r²SCAN molecular dynamics run on initially clean Si(100)-p(2×2) (asymmetric dimers) with 6.8 F/nm² added, recoil ejection of SiF from the surface, kick along the outward normal to the group SiF as a whole, which has 3 Si-Si bonds to the surface and whose Si lies 1.51 Å below the highest atom, 1.18 nm² cell at 0 K, one trajectory after a recoil of 8.498 eV finished: largest substrate-atom displacement u_max at the instant the emitted SiF gets clear = 1.30 angstrom